4H-carborundum, Mg–P defect pair (Mg_{Si}–P_{C}), 4H polytype, charge 0, spin 1/2, on the quasi-cubic site of C and the quasi-cubic site of Si, about Cs symmetry, nucleus: Si with 4 C at 1.87 to 1.91 Å, 1.88 Å from the atom with the most spin | PBEsol on HSE06 geometries | atomic spin population (Voronoi partitioning) 0.011 electrons
a Ge dangling bond (backed by two Si and one Ge) near the interface of SiO2 on relaxed Si0.5Ge0.5(001), 0.9 Å into the Si0.5Ge0.5 from interface 1, total charge 0, reaction: Ge• + H2S → Ge-SH + H | HISS (remark: one path at one site in one model; the released atom ends up bonded, not free; not checked against measurements) | forward reaction barrier 0.84 eV | Ea,rev 0.45 eV | energy of the final state relative to the initial state 0.39 eV
amorphous InGaZnO_x (In/Ga/Zn molar ratio 3/1/1), O atom (bonded to 1 In, 2 Ga and 1 Zn; 3.86 Å from the defect) at interstitial H (charge -1; as H on metal; nearest metals In at 1.8 Å, In at 2.3 Å, In at 2.7 Å, In at 3.0 Å and Ga at 3.2 Å) | r²SCAN (remark: such values missed their lab check; a learned potential made the glass; usually not the lowest form at this charge; the sign means little, as η is near 1) | electric quadrupole coupling constant C_Q of the O-17 nucleus 3.20 MHz | electric-field-gradient (EFG) asymmetry η 1
glassy Zn2SiO4, reaction Zn-O + CH3OH → Zn-OCH3 + H-O of one molecule with one Zn-O bond, for one 1.94 Å bond chosen for a low-energy transition state, attacked Zn bonded to 4 O, leaving O bonded to 1 Si and 2 Zn at 91° and 164° to that bond | PBE0-D3(BJ) on r2SCAN+rVV10 geometries (remark: a learned potential made the glass) | computed E_LUMO − E_HOMO at Γ for the starting cell without the molecule 4.80 eV | computed zone-centre energy gap of the cell before the neighbouring molecule reacts 4.94 eV
gaseous B(SiH3)Cl2, name: dichloro(silyl)borane | binary-encounter-Bethe (BEB) theory on G0W0 levels//ωB97X-D3(BJ) (remark: not checked against measurements) | electron energy at which the ionization cross section peaks 66 eV
reactant complex of the gas-phase abstraction Co(Me-amd)2 + OH → Co(CH3NC(CH2)NCH3)(Me-amd) + H2O, quintet; Me-amd: N,N'-dimethylacetamidinate | ωB97X-D3(BJ) | S − ΣS(free reactants) at 298 K, 1 bar -128.8 J/(mol K) | Co–O bond length (additional bond between the reactants) 1.79 Å | Mayer bond order for the additional inter-reactant Co-O bond 1.10 | overall charge on the first reactant's atoms by Hirshfeld (stockholder) partitioning 0.23 e | net spin population (α − β) on the first reactant moiety 3.67
a-InGaZnO4 with OH coverage of 6.9 nm⁻², surface In atom (bonded to 4 O; 4.3 Å below the adsorbate-free surface's top heavy atom) beside the adsorbed product of the step O-H* + O-AlMe(OiPr)* → (O)2Al(OiPr)* + CH4 (earlier: AlMe2(OiPr) monomer binds at O-H and loses Me as CH4), θ = 0.86 nm⁻² | PBEsol ΔSCF on r2SCAN+rVV10 geometries (remark: its lab check passed, but had no case like this; one small patch, and a learned potential made the glass; the surface is metastable, as it has a lower form; its calibration, in a metal, may not carry over; the product may have lower forms) | BE(In 3d5/2) relative to E_vac of the surface prior to adsorption (single-line experimental calibration) 448.76 eV
hexagonal lanthanum(III) oxide, F–Hf defect pair (F_{O}–Hf_{La}), charge -1, spin 1/2, on the O site with 6 La at a mean 2.73 Å, about C1 symmetry, nucleus: La with 7 O at 2.32 to 2.73 Å, 3.85 Å from the atom with the most spin | r2SCAN on HSE06 geometries (remark: the cell is far too small for this state; the isotropic part lacks core polarization) | isotropic hyperfine constant a_iso of ¹³⁹La 24.0 MHz | lanthanum-139 axial hyperfine parameter b (with A∥ = a + 2b) -0.42 MHz
wurtzite gallium(III) nitride, B–Mn defect pair (B_{Ga}–Mn_{Ga}), charge +2, spin 1, about Cs symmetry, nucleus: Mn with 4 N at 1.69 to 1.85 Å, part of the defect and with the most spin | PBEsol on HSE06 geometries | atomic spin population (Voronoi partitioning) 1.739 electrons
H-Si(111) surface with each top Si atom singly terminated, etch step (*Si)SiBr3 + HBr(g) → *SiH + SiBr4(g) (HBr breaking the last Si-Si back bond; once the site has reacted with 2 HBr), 1.15 nm² supercell | HSE06-D3(BJ)//r2SCAN+rVV10 with a ωB97M-V cluster correction (remark: not checked against measurements) | reactant adsorption energy (negative if bound) -0.23 eV
gaseous Sb(NMe2)3, name: tris(dimethylamido)antimony | G0W0@ωB97X-D3(BJ)//ωB97X-D3(BJ) (remark: not checked against measurements) | ionization energy of occupied level 2, counted from the highest, degenerate levels grouped 7.9 eV | ionization energy of occupied level 3, counted from the highest, degenerate levels grouped 8.8 eV | ionization energy of occupied level 4, counted from the highest, degenerate levels grouped 9.9 eV | ionization energy of occupied level 5, counted from the highest, degenerate levels grouped 11.3 eV | ionization energy of occupied level 6, counted from the highest, degenerate levels grouped 11.7 eV | ionization energy of occupied level 7, counted from the highest, degenerate levels grouped 12.7 eV
the aqueous cleavage of the Si-Si bond of SiF3-SiH(SiH3)2 (a cluster model of silicon) by OH⁻, 3 further explicit waters, etchant at 1 mol/L, associative path | r2SCAN-D4/SMD//B3LYP-D4 (remark: this method missed its lab check) | relative free energy ΔG of the adduct IM1 at 25 °C (separated reactants taken as zero) -72.7 kJ/mol | Gibbs free energy of TS2 (Si–Si bond cleavage) relative to the separated reactants at 25 °C -23.2 kJ/mol | G(INT2) − G(separated reactants) at 25 °C (bond broken, new group on the center) -44.1 kJ/mol | Gibbs free energy of intermediate 3 (bond cleaved, new group on the central atom) relative to the separated reactants at 25 °C -32.3 kJ/mol | Gibbs energy ΔG of the post-reactive complex relative to the reactants at infinite separation (25 °C) -163.1 kJ/mol